DFT results

Calculations on Ir-for-Zr substitution in amorphous Ni50Zr50 (site-averaged) with r2SCAN meta-GGA (remark: not checked against measurements; a learned potential made the glass; some hops differ from the host atom's; only 1 site gave a value; sites were chosen for an easy hop of the host's atom) yield a binding energy to a neighboring Zr vacancy (positive = attractive) of -0.23 eV.